Q: What does r2SCAN give for alpha-NaVO3 (C2/c)?
A: The elongation of the crystal's equilibrium form is 1.78, the degree of flatness of the equilibrium particle shape is 1.06, the largest {hkl} Wulff area fraction is 59 %, the average surface energy of the equilibrium crystal shape is 0.42 J/m^2, the formation energy at a particle size of 5 nm is -2.450 eV per atom and the sphericity (Wulff construction) is 0.845.